| Compound | Space group | System | Method | Remark | E_surf [J m⁻²] | experiment |
|---|---|---|---|---|---|---|
| aluminum nitride(10-10) surface | - | 8.1 Å film | revTPSS | doubtful: it includes the strain energy of another functional's geometry | 2.31 | - |
| alpha-PbF2 | Pnma | (010) surface, 7.7 Å film | PBE+rVV10L | doubtful: it includes the strain energy of another functional's geometry | 0.37 | - |
| ZnHgTe2 | R3m | (11-20) surface, 4.5 Å film | PBE+D3(BJ) | doubtful: it includes the strain energy of another functional's geometry | 0.28 | - |
| wurtzite aluminum arsenide(11-20) surface | - | 6.0 Å film | RPBE+D3 | doubtful: it includes the strain energy of another functional's geometry | 0.85 | - |
| fluorite-type platinum dialuminide(111) surface | - | 13.6 Å film | revPBE | - | 1.14 | - |
| AlB2-type yttrium diboride(11-20) surface | P6/mmm, #191 | 9.8 Å film | DFT (PBEsol) | - | 2.31 | - |
| Li2 Mg1(100) surface | Cmcm, #63 | 7.3 Å film | DFT (PBEsol) | doubtful: it includes the strain energy of another functional's geometry | 0.64 | - |
| S2 Se1 Ti3(010) surface | Cm, #8 | 4.9 Å film | r2SCAN meta-GGA | doubtful: it includes the strain energy of another functional's geometry | 1.42 | - |
| ordered CdS0.5Se0.5(11-20) surface | P3m1, #156 | 6.4 Å film | PET-MAD-S 1.6 (machine-learned potential) | - | 0.39 | - |
| Cu1 S2 Zn1(11-20) surface | P3m1, #156 | 7.5 Å film | DFT (PBE) | - | 0.39 | - |
| Cu3 Zn1(110) surface | Pmmm, #47 | 4.2 Å film | DFT (PBE) | doubtful: it includes the strain energy of another functional's geometry | 1.48 | - |
| rutile tin dioxide(100) surface | P4_2/mnm, #136 | 9.5 Å film | PW91 | doubtful: it includes the strain energy of another functional's geometry | 1.08 | - |
| Bi1 Sb1 Sr4(100) surface | I4mm, #107 | 7.5 Å film | DFT (PBEsol) | - | 0.54 | - |
| orthorhombic palladium monosilicide(001) surface | - | 6.1 Å film | PET-OMAD-S (machine-learned potential) | - | 1.66 | - |
| β-Si3N4 | P63/m | (0001) surface, 7.3 Å film | r2SCAN meta-GGA | doubtful: it includes the strain energy of another functional's geometry | 3.03 | Si3N4 (phase not stated): mean surface energy = 1.8 J/m² (clean powder surface) |
| scheelite-type strontium molybdate(001) surface | - | 9.1 Å film | SevenNet-l3i5 (machine-learned potential) | - | 0.39 | - |
| Cu2 I1 N2 Sc1(11-20) surface | P-6m2, #187 | 4.8 Å film | PET-MAD-S 1.6 (machine-learned potential) | - | 0.68 | - |
| silver thiophosphate(100) surface | Pmn2_1, #31 | 3.8 Å film | DFT (PBEsol) | - | 0.44 | - |
| Al1 C1 Mo1 Ti1(11-20) surface | P-3m1, #164 | 4.5 Å film | r2SCAN meta-GGA | doubtful: it includes the strain energy of another functional's geometry | 2.66 | - |
| marcasite-type FeP2 | Pnnm | (010) surface, 16.9 Å film | PW91 | doubtful: it includes the strain energy of another functional's geometry | 1.69 | - |
| rutile MoO2 | P42/mnm | (001) surface, 4.7 Å film | DFT (PBEsol) | - | 1.48 | - |
| C1 N4 Zr5(100) surface | C2/m, #12 | 14.0 Å film | WC | doubtful: it includes the strain energy of another functional's geometry | 2.98 | - |
| AlB2-type VB2 | P6/mmm | (11-20) surface, 4.5 Å film | MS2 | doubtful: it includes the strain energy of another functional's geometry | 3.49 | - |
| silver(111) surface | - | 4.7 Å film | SCC-DFTB (tight binding) | - | 1.01 | Ag (Fm-3m): mean surface energy = 1.14 J/m² (crystal-vapour) |